Calculated properties

When triclinic HfGe15Te8Se8 (space group P1) is calculated with HSE06, the calculated band gap is 0.9 eV.

We ran r2SCAN+rVV10 on the (021) surface of uzonite (tetraarsenic pentasulfide) and found that its surface energy is 0.2 J/m2.

When the (110) surface of orthorhombic Tl2TiO3 (space group Pnma) is calculated with r²SCAN (remark: perhaps lowered by a distortion), the surface energy is 0.2 J/m2.

When delafossite LaCuO2 is calculated with HSE06, the energy of formation is -2.4 eV/atom.

We ran r²SCAN on orthorhombic LiIrB (space group Fddd) and found that its net moment is 0.0 μB/atom.

When monoclinic NiPtGe2 (space group P21/m) is calculated with r²SCAN (remark: +1.53 eV on another face), the adsorption energy of H less that of CO by r2SCAN is 0.60 eV.

We ran r²SCAN on the (20-1) surface of Ba4Mg (space group C2/m) (remark: on the first side of (20−1), next to Ba) and found that its barrier to splitting gaseous NH3 in r2SCAN is 0.33 eV, its barrier to splitting adsorbed NH3 in r2SCAN is 0.91 eV and its transition-state energy for splitting NH3 in r2SCAN is 0.33 eV.

We ran r²SCAN on the (221) surface of cubic Ti6AuSn (space group Pm-3) and found that its work function is 3.6 eV.

When wurtzite-derived Zn3MoN4 is calculated with HSE06, the complexity factor of the electrons in HSE06 is 2.5, the electron mass in HSE06, in the lightest direction is 1.48 mₑ, the electron mass in HSE06, in the heaviest direction is 2.58 mₑ, the least vertical distance from the electrons' band to the next, near its edge, in HSE06 is 0.01 eV, the assured complexity factor of the electrons in HSE06 is 1.6 and the assured density-of-states mass of the electrons in HSE06 is 2.54 mₑ.

When orthorhombic RaCaO2 (space group Pnma) is calculated with r²SCAN, the energy of formation is -2.8 eV/atom.

We ran r2SCAN+rVV10 on monoclinic Ca2Pt2Si (space group C2/c) and found that its bulk modulus is 92 GPa.

We ran r²SCAN on triclinic ordered Hf0.5Ti0.5O2 (space group P-1) and found that its density is 7.40 g/cm³, its energy above competing phases is 16 meV/atom and its cohesive energy is 7.28 eV/atom. Measurements on Hf0.5Ti0.5O2 (Pbcn) find a density of 7.21 g/cm³.

We ran r2SCAN+rVV10 on the (11-1) surface of Hf3ZrO (space group Cm) and found that its surface energy is 2.3 J/m2.

We ran r2SCAN+rVV10 on cubic YPdGa3 (space group Pm-3m) and found that its density is 7.57 g/cm³, its cohesive energy is 4.28 eV/atom and its states at Fermi level is 0.374 per eV per atom.

We ran r2SCAN+rVV10 on the (110) surface of monoclinic InIrO4 (space group P2/c) and found that its surface energy is 1.3 J/m2.

We ran r²SCAN on interstitial Cl in Mo5B3 (space group I4/mcm) and found that its binding energy of one added Cl atom is -6.83 eV, its volume that one added Cl atom takes up is 19.0 Å³ and its change of the cell's net moment with one Cl atom added is 0.00 μB.